Simulation summary

[HSE06-D3(BJ)//r2SCAN+rVV10] H-covered GaP(001)-2×2, neutral Zn atom on Ga's site, one H on each dimer, 1.18 nm² cell (remark: r2SCAN+rVV10 missed its lab check): segregation energy from the tenth atomic layer to the second atomic layer (negative if favourable) = -0.25 eV, segregation energy from the tenth atomic layer to the fourth atomic layer (negative if favourable) = -0.20 eV, segregation energy from the tenth atomic layer to the sixth atomic layer (negative if favourable) = 0.02 eV, segregation energy from the tenth atomic layer to the eighth atomic layer (negative if favourable) = -0.01 eV